Computed values

At the r2SCAN meta-GGA level, AuSn [P63/mmc] (NiAs-type structure, in shear on (0001) along [1-100], other stresses relaxed) shows a stiffness of the softest long-wavelength acoustic wave (at 12.2% shear strain) of 7.2 GPa.

At the DD-PBE0 on HSE06 geometries level, Ir in an interstitial position in β-silicon nitride (charge 0, spin 1/2, about C1 symmetry, nucleus: Si with 4 N at 1.72 to 1.77 Å, 2.69 Å from the atom with the most spin) shows a net spin on the atom (in its Voronoi cell) of -0.004 electrons.

According to transition-state theory with Eckart tunneling on CCSD(T)//ωB97X-D3(BJ), the gas-phase oxidative addition RhCl(CO)2 + HBr → RhHBrCl(CO)2 (remark: the same calculation in ωB97M-V missed its lab check on rates; overstated, as the saddle lies below the reactants; may be far slower at low pressure; its basis overbinds saddles with such heavy atoms, so the barrier is probably too low) has a log10 of the rate constant in cm³ molecule⁻¹ s⁻¹ (100 °C, high-pressure limit) of -9.6, a log10 of the rate constant in cm³ molecule⁻¹ s⁻¹ (200 °C, high-pressure limit) of -9.8, a log10 of the rate constant in cm³ molecule⁻¹ s⁻¹ (300 °C, high-pressure limit) of -10.3 and a log10 of the rate constant in cm³ molecule⁻¹ s⁻¹ (400 °C, high-pressure limit) of -10.6.

According to HSE06 hybrid DFT, an Al dopant on a Sn site paired with a Sb dopant on a Sn site in tetragonal rutile stannic oxide (in its lowest form at each charge) (remark: the supercell may bias an open shell's anisotropy; its two charges lie on unlike sites or axes; not checked against measurements) has a transition level above the valence band top at a hydrostatic volume change of -1.5% (+1/0) of 0.417 eV, a transition level above the valence band top at a hydrostatic volume change of +1.5% (+1/0) of 0.454 eV, a transition level above the valence band top at -2% biaxial strain in the (001) plane (+1/0) of 0.445 eV, a transition level above the valence band top at +2% biaxial strain in the (001) plane (+1/0) of 0.441 eV, a transition level above the valence band top at -1% strain under uniaxial stress along [100] in the most favourable orientation (+1/0) of 0.440 eV and a transition level above the valence band top at +1% strain under uniaxial stress along [100] in the most favourable orientation (+1/0) of 0.439 eV.